Simulation summary

LAK on r²SCAN geometries run on amorphous InGaZnO₄ generated with a cooling rate of 3 K/ps, O atom (bonded to 1 In, 1 Ga and 1 Zn at 1.82 to 2.15 Å), non-defective cell, melt-quench realization 8 (remark: such values missed their lab check; a learned potential made the glass) finished: ¹⁷O quadrupole coupling C_Q (eQV_zz/h) = 4.72 MHz
DFT (r2SCAN) run on amorphous 1:1:2 indium-gallium-zinc oxide, O atom (bonded to 2 Ga and 2 Zn; 3.50 Å from the defect) at interstitial H (charge -1; as a hydroxyl; nearest metals Zn at 2.5 Å, Zn at 2.6 Å, Ga at 2.9 Å, In at 3.4 Å and Ga at 3.5 Å) (remark: such values missed their lab check; a learned potential made the glass; metals trap two of the electrons, and in HSE06 such forms are almost never as stable as charge +1) finished: ¹⁷O quadrupole coupling C_Q (eQV_zz/h) = 2.78 MHz, electric-field-gradient (EFG) asymmetry η = 0.45